First-principles data

We ran r²SCAN+rVV10//rev-vdW-DF2 on the reaction RhCl(PF3)2* → Rh(PF3)2* + Cl* on Rh(111) precovered with 10.2 Si per nm² (1.57 nm² cell) (remark: the same calculation in rev-vdW-DF2 missed its lab check on clean surfaces' barriers; an adsorbed state may be short-lived; it may split as it lands; no saddle, as the path falls straight to the products; the slab's lower magnetic state isn't used) and found that its energy barrier of the proposed pathway from the adsorbed reactant is 0.16 eV.

When the H-transfer step from adsorbed AlHCl to the W(110) surface, AlHCl* → AlCl* + H* is calculated with RPBE//rev-vdW-DF2 (remark: no saddle, as the path falls straight to the products), the energy barrier of the proposed pathway from the adsorbed reactant is 0.06 eV.